{"formula": "Ge2TeSe6", "sg": "C2/m, No. 12", "xc": "LDA", "density of states within about 0.4 eV of the Fermi energy [states/eV per atom]": 0.244}
{"formula": "RhNi5Cu6", "sg": "P2/m, No. 10", "xc": "SevenNet-l3i5 (machine-learned potential)", "formation energy from the elements [eV per atom]": 0.0}
{"formula": "(11-20)-oriented AgZn2Ga surface", "sg": "R3m, No. 160", "case": "7.3 Å thin film", "xc": "HSE06", "electron work function [eV]": 4.0}
{"formula": "(100)-oriented SrZnOTe surface", "sg": "Cmc21, No. 36", "case": "10.6 Å thin film", "xc": "HISS", "remark": "doubtful: it includes the strain energy of another functional's geometry", "surface energy σ [J m⁻²]": 0.5}
{"formula": "Sb2AsS2", "sg": "C2/m, No. 12", "case": "Ru_S defect (3-fold site), sublattice concentration 1/12", "xc": "rVV10", "substitution energy E_sub [eV]": 2.8}
{"formula": "Bi2As2Se3O4", "sg": "Amm2, No. 38", "xc": "SCAN+rVV10", "remark": "doubtful: the gap is so narrow that the bands may be inverted", "hole effective mass mh* harmonically averaged over directions [m₀]": 0.363}
{"formula": "Sr2Rh3CuGa4", "sg": "P-4m2, No. 115", "case": "H_i^{0} defect, supercell size: 30 atoms, reference: pure elements", "xc": "vdW-DF-cx", "remark": "doubtful: it includes the strain energy of another functional's geometry", "ΔEf [eV]": 0.0}
{"formula": "HfZr3Ni4Au2", "sg": "Amm2, No. 38", "xc": "r2SCAN", "density of states within about 0.4 eV of the Fermi energy [states/eV per atom]": 0.631, "enthalpy of mixing ΔH_mix from the P4/mbm end members Hf2Ni2Au and Zr2Ni2Au [meV atom⁻¹]": 1.134}
{"formula": "BaMg11Zn", "sg": "C2/m, No. 12", "case": "Mg_i^{0} defect, supercell size: 52 atoms, reference: pure elements", "xc": "PBEsol", "ΔEf [eV]": 1.1}
{"formula": "Sr2Pd4BiSb", "sg": "C2/c", "xc": "PET-OMat-S (machine-learned potential)", "bulk modulus B [GPa]": 42}
{"formula": "β-HgB4O7", "xc": "HSE06", "theoretical width of the largest electronic gap close to EF [eV]": 4.221, "theoretical energy separation between the highest filled and lowest empty states [eV]": 3.557}
{"formula": "CrIr5", "sg": "Amm2", "xc": "r2SCAN", "volume [Å3/atom]": 14}